Calculated properties

amorphous phase of GeS2, reaction Ge-S + H2 → Ge-H + H-S of one molecule with one Ge-S bond, in the transition state of attack at Ge bonded to 4 S, leaving S bonded to 3 Ge at 76° and 81° to the reacting bond, a single 2.33 Å bond selected for low TS energy | r2SCAN+rVV10 (remark: a learned potential made the glass; a higher saddle may lie on the way) | imaginary wavenumber with the rest of the glass held still: 236 cm-1 | distance from the attacked Ge to the leaving S: 3.57 Å | distance from the attacked Ge to the molecule's attacking H: 1.94 Å | distance from the molecule's attacking H to the transferred H: 0.82 Å | distance from the leaving S to the transferred H: 2.07 Å
the reaction HCHO* → HCO* + H* on Ir(111) precovered with 1.9 hfac per nm², 1.61 nm² cell, hfac: hexafluoroacetylacetonate | harmonic transition-state theory on RPBE//rev-vdW-DF2 (remark: the saddle is mainly another motion than the bond's breaking) | log10 of the forward rate constant in s⁻¹ (200 °C): 7.4 | log10 of the forward rate constant in s⁻¹ (300 °C): 8.4 | log10 of the forward rate constant in s⁻¹ (400 °C): 9.1 | log10 of the backward rate constant in s⁻¹ (300 °C, per site at unit coverages): 1.6
BAs (F-43m) with Te on 1.56% of the As sites (5.7×10²⁰ cm⁻³), periodic array of neutral dopants, at the undoped r2SCAN lattice, no spin-orbit coupling | LAK on r2SCAN geometries (remark: the same calculation in HSE06 missed its lab check) | optical effective mass (undoped host with as many electrons in rigid bands): 0.335 m_e | unscreened plasma energy (undoped host with as many electrons in rigid bands): 1.53 eV
4H-SiC(000-1) with a monolayer of H (one on each outermost C atom), etch step (*Si)3CH + HF(g) + HF(g) → (*Si)3CF + HF(g) + H2(g) (HF replacing H, with a second HF as the proton's relay), supercell cross-section 0.98 nm² | r2SCAN+rVV10 (remark: on the hexagonally stacked one of this polytype's two terraces) | length of the new C-F bond in the product: 1.46 Å
rutile O2Sn, Os_Sn defect, charge +3, spin 1/2, about D2h symmetry, nucleus: Sn with 6 O at 2.03 to 2.23 Å, 3.8 Å from the atom with the most spin, mean of 4 alike | r2SCAN on HSE06 geometries (remark: the isotropic part lacks core polarization) | isotropic ¹¹⁹Sn hyperfine coupling a: -21.0 MHz | axial ¹¹⁹Sn hyperfine coupling b (A∥ = a + 2b): -3.66 MHz
Ni2Si (Pnma), Co on Ni's site, the lowest of the inequivalent sites | r2SCAN | Bader charge of Co: -0.45 e | magnetic moment of Co: 0 μB | relaxation volume: -0.7 Å³ | shortest Co-Si distance: 2.27 Å | shortest Co-Ni distance: 2.55 Å
one HCl molecule on free-standing monolayer hexagonal BN with a 13-atom nanopore (the three rings meeting at one B) whose 9 rim atoms each bear a single H | RPBE-D3(0) on r2SCAN+rVV10 geometries (remark: r2SCAN+rVV10 missed its lab check on the few such cases measured; partly strain, at r2SCAN+rVV10's lattice constant) | barrier to pass through the sheet from its physisorption well: 0.034 eV
amorphous InGaO_x (In/Ga = 2/1), O atom (bonded to 2 In and 1 Ga; 3.05 Å from the defect) at an O vacancy holding two H (charge +2; as one H on metal and a hydroxyl; the missing O was bonded to 4 In; nearest metals In at 2.1 Å, In at 2.2 Å, In at 2.5 Å, In at 2.6 Å and Ga at 3.6 Å) | r2SCAN (remark: not checked against measurements; a learned potential made the glass; without the cell's charged background, about 0.2 eV higher per unit of positive charge; with the core hole its sign may differ) | initial-state O 1s binding-energy shift (relative to its element's mean in the defect-free film): -0.02 eV | initial-state O 1s binding-energy shift (relative to the same atom without the defect): 0.18 eV
GaP, Cr_Ga defect, charge state -1, 4 unpaired electrons, free-carrier scattering neglected, defect concentration 1 × 10²⁰ cm⁻³ | HSE06 (partly with r2SCAN force constants) + T-matrix and Boltzmann transport (remark: the same calculation in r2SCAN missed its lab check on dopants that give free carriers; the defect's scattering is probably a little low; leaves out scattering by the defect's spin or reorientation; rough, as its electronic state depends on the k-points) | lattice thermal conductivity at 200 K: 40.4 W/(m K) | lattice thermal conductivity at 400 K: 24.0 W/(m K) | lattice thermal conductivity at 600 K: 17.7 W/(m K)
the aqueous cleavage of the Ge-Ge bond of Ge(GeH3)(OH)2-GeH3 (a cluster model of germanium) by water, 2 further explicit waters, in pure water, direct path with no adduct | LC-ωPBE-D3(BJ)/SMD//B3LYP-D4 (remark: this method missed its lab check) | Gibbs energy of the reactant complex relative to the separated reactants (25 °C): 14.0 kJ/mol | Gibbs energy of the first transition state relative to the separated reactants (Ge-O forms, Ge-Ge breaks and H transfer, 25 °C): 162.2 kJ/mol | Gibbs energy of the intermediate relative to the separated reactants (with the bond broken and a new group on the center, 25 °C): 147.2 kJ/mol | Gibbs energy of the product complex relative to the separated reactants (25 °C): 7.7 kJ/mol
a shorted capacitor of wurtzite Al0.67Sc0.33N (0001) between Pt(111) electrodes, 8 cation planes thick, ordered alloy with zigzag chains of the rarer cation, fcc Pt strained to fit the film, abrupt single-domain model, with Ta in place of the metal of the electrode's first plane at its top interface, polarized away from the top interface | LDA on r2SCAN+rVV10 geometries (remark: not checked against measurements; an electrode reconstructed) | shift of the top interface's electron barrier from the unmodified interface's: -0.96 eV
amorphous GaZnO_x (Ga/Zn = 5/1), Ga atom (with a share of the trapped electrons; neighbours O at 1.87, 1.89 and 1.91 Å; nearest metal Ga at 2.42 Å; 1.61 Å from the defect) at an O vacancy holding one H (charge -1; as H on metal; the missing O was bonded to 2 Ga and 1 Zn; nearest metals Ga at 1.6 Å, Ga at 1.6 Å, Zn at 2.3 Å, Ga at 2.9 Å and Ga at 3.1 Å) | r2SCAN (remark: a learned potential made the glass; metals trap two of the electrons) | gain of s electrons in the atom's sphere (relative to the same atom without the defect): 0.08
reaction Mo(CH2CHCH2)Cp(CO)2* → MoCp(CO)2* + CH2CHCH2* on Mo(110) precovered with 11.4 O per nm², cell cross-section 1.75 nm^2 | rev-vdW-DF2 (remark: the layer has a lower arrangement that the search missed; the layer rearranges into a higher form than its reference, and a lower one may exist) | Mo-C distance in the transition state (breaking bond): 3.14 Å | magnitude of the transition state's imaginary frequency (rigid slab): 101 cm-1 | net Bader charge on the adsorbate in the transition state: -1.23 e | zero-point correction to the forward barrier: 0.06 eV
bare Ta(110) surface, surface Ta atom (bonded to H and 10 Ta, and to C of the adsorbate; 0.1 Å above the adsorbate-free surface's top heavy atom) beside intact adsorbed SiMe3(NHSiMe3), θ = 0.81 nm⁻² | PBEsol ΔSCF on r2SCAN+rVV10 geometries (remark: its lab check passed, but had no case like this) | core-level Ta 4f7/2 binding energy (from the Fermi level, calibrated to one measured line): 22.03 eV | core-level Ta 4f7/2 binding-energy shift (relative to the substrate's own line): 0.46 eV
m-HfO2, Nb_Hf-Al_Hf pair, charge 0, atom: O with 1 Al at 2.02 Å, 1 Nb at 2.05 Å and 1 Hf at 2.13 Å, 2.0 Å from the defect | HSE06 ΔSCF on r2SCAN geometries (remark: such values missed their lab check) | core-level O 1s binding-energy shift (relative to the same site in the perfect crystal): -0.02 eV | core-level O 1s binding-energy shift (relative to the mean over O's sites in the perfect crystal): -0.28 eV
gaseous GaMe3(OMe2), name: (dimethyl ether)trimethylgallium | G0W0@ωB97X-D3(BJ)//ωB97X-D3(BJ) (remark: not checked against measurements) | binding energy of occupied level 14 (counted from the highest, with levels of like energy grouped): 24.4 eV | binding energy of occupied level 15 (counted from the highest, with levels of like energy grouped): 24.4 eV | binding energy of occupied level 16 (counted from the highest, with levels of like energy grouped): 33.0 eV